Formula, System, Theory, Remark, Result
cobalt–lead neutral-atom pair in isolation, "lowest-lying state found, central collision (b = 0), energy in the centre-of-mass frame", scalar-relativistic Hartree-Fock, not checked against measurements, distance of closest approach (at 1000 eV) 0.665 Å; distance of closest approach (at 3000 eV) 0.4867 Å
indium–cesium neutral-atom pair in isolation, "lowest-lying state found, central collision (b = 0), energy in the centre-of-mass frame", scalar-relativistic ωB97M-V, not checked against measurements, distance of closest approach (at 1000 eV) 0.740 Å; distance of closest approach (at 3000 eV) 0.532 Å
aluminum–silicon neutral-atom pair in isolation, "lowest-lying state found, central collision (b = 0), energy in the centre-of-mass frame", scalar-relativistic PBE0, not checked against measurements, distance of closest approach (at 1000 eV) 0.3785 Å; distance of closest approach (at 3000 eV) 0.2321 Å
zinc–germanium neutral-atom pair in isolation, "lowest-lying state found, central collision (b = 0), energy in the centre-of-mass frame", scalar-relativistic PBE0, not checked against measurements, distance of closest approach (at 1000 eV) 0.569 Å; distance of closest approach (at 3000 eV) 0.3962 Å
cobalt–copper neutral-atom pair in isolation, "lowest-lying state found, central collision (b = 0), energy in the centre-of-mass frame", scalar-relativistic LDA, not checked against measurements, distance of closest approach (at 1 eV) 1.608 Å; distance of closest approach (at 3 eV) 1.530 Å; distance of closest approach (at 10 eV) 1.371 Å; distance of closest approach (at 30 eV) 1.174 Å; distance of closest approach (at 100 eV) 0.948 Å; distance of closest approach (at 300 eV) 0.734 Å
cadmium–iridium neutral-atom pair in isolation, "lowest-lying state found, central collision (b = 0), energy in the centre-of-mass frame", scalar-relativistic LDA, "not checked against measurements; lacks spin-orbit coupling, which matters here", distance of closest approach (at 1 eV) 2.001 Å; distance of closest approach (at 3 eV) 1.903 Å; distance of closest approach (at 10 eV) 1.722 Å; distance of closest approach (at 30 eV) 1.497 Å; distance of closest approach (at 100 eV) 1.229 Å
neon–vanadium neutral-atom pair in isolation, "lowest-lying state found, central collision (b = 0), energy in the centre-of-mass frame", scalar-relativistic PBE0, not checked against measurements, distance of closest approach (at 1 eV) 1.844 Å; distance of closest approach (at 3 eV) 1.604 Å; distance of closest approach (at 10 eV) 1.347 Å; distance of closest approach (at 30 eV) 1.102 Å; distance of closest approach (at 100 eV) 0.810 Å; distance of closest approach (at 300 eV) 0.587 Å
an isolated pair of neutral Se and Au atoms, "lowest electronic state found, head-on collision, by centre-of-mass energy", scalar-relativistic CCSD(T), not checked against measurements, distance of closest approach (at 1000 eV) 0.692 Å; distance of closest approach (at 3000 eV) 0.509 Å
iridium–platinum neutral-atom pair in isolation, "lowest-lying state found, central collision (b = 0), energy in the centre-of-mass frame", scalar-relativistic MP2, "not checked against measurements; lacks spin-orbit coupling, which matters here; far from CCSD(T), as second order isn't enough", distance of closest approach (at 3 eV) 1.755 Å; distance of closest approach (at 10 eV) 1.640 Å
potassium–calcium neutral-atom pair in isolation, "lowest-lying state found, central collision (b = 0), energy in the centre-of-mass frame", scalar-relativistic r2SCAN, not checked against measurements, distance of closest approach (at 1000 eV) 0.4735 Å; distance of closest approach (at 3000 eV) 0.3079 Å
cobalt–cesium neutral-atom pair in isolation, "lowest-lying state found, central collision (b = 0), energy in the centre-of-mass frame", scalar-relativistic LDA, not checked against measurements, distance of closest approach (at 1000 eV) 0.627 Å; distance of closest approach (at 3000 eV) 0.451 Å
phosphorus–lead neutral-atom pair in isolation, "lowest-lying state found, central collision (b = 0), energy in the centre-of-mass frame", scalar-relativistic LDA, "not checked against measurements; lacks spin-orbit coupling, which matters here", distance of closest approach (at 1 eV) 1.784 Å; distance of closest approach (at 3 eV) 1.715 Å; distance of closest approach (at 10 eV) 1.566 Å; distance of closest approach (at 30 eV) 1.355 Å; distance of closest approach (at 100 eV) 1.081 Å
tellurium–osmium neutral-atom pair in isolation, "lowest-lying state found, central collision (b = 0), energy in the centre-of-mass frame", scalar-relativistic CCSD(T), not checked against measurements, distance of closest approach (at 300 eV) 1.010 Å
silicon–manganese neutral-atom pair in isolation, "lowest-lying state found, central collision (b = 0), energy in the centre-of-mass frame", scalar-relativistic PBE0, not checked against measurements, distance of closest approach (at 1000 eV) 0.4462 Å; distance of closest approach (at 3000 eV) 0.2944 Å
gallium–thallium neutral-atom pair in isolation, "lowest-lying state found, central collision (b = 0), energy in the centre-of-mass frame", scalar-relativistic PBE0, "not checked against measurements; lacks spin-orbit coupling, which matters here", distance of closest approach (at 1 eV) 2.034 Å; distance of closest approach (at 3 eV) 1.896 Å; distance of closest approach (at 10 eV) 1.672 Å; distance of closest approach (at 30 eV) 1.431 Å; distance of closest approach (at 100 eV) 1.162 Å
potassium–yttrium neutral-atom pair in isolation, "lowest-lying state found, central collision (b = 0), energy in the centre-of-mass frame", scalar-relativistic PBE0, not checked against measurements, distance of closest approach (at 1 eV) 2.445 Å; distance of closest approach (at 3 eV) 2.109 Å; distance of closest approach (at 10 eV) 1.748 Å; distance of closest approach (at 30 eV) 1.424 Å; distance of closest approach (at 100 eV) 1.086 Å; distance of closest approach (at 300 eV) 0.815 Å